- LaAlO₃ in non-crystalline form, reaction La-O + HCl → La-Cl + H-O of one molecule with one La-O bond, typical La–O bond of 2.67 Å, with 7 O around the attacked La and 1 Al plus 3 La on the leaving O, at angles of 100°, 102° and 103° to the bond, after reaction: r2SCAN+rVV10 (remark: a learned potential made the glass; other bonds change too; the molecule falls apart with no barrier) attacked-La Bader charge 2.12 e, net atomic charge of the leaving O from Bader analysis -1.46 e, q_Bader(Cl of the molecule) -0.76 e, partial charge (Bader) on the transferred H 0.61 e